Simulation summary

aqueous-phase oxidation of Si(SiH3)F2-SiH3 (a model cluster for silicon) by ClO⁻ at the Si-Si bond, stepwise oxidative pathway, 1 M etchant, 3 added explicit waters | ωB97M-V/SMD//B3LYP-D4 (remark: this method missed its lab check; the change with temperature is unreliable; rough, as its top isn't a saddle) | overall free-energy barrier ΔG‡ (80 °C, largest climb from the reactants or any earlier minimum, even an off-pathway one) 46.7 kJ mol⁻¹ | per-bond log10 TST rate (rate in s⁻¹) for 1 M etchant at T = 80 °C 6.0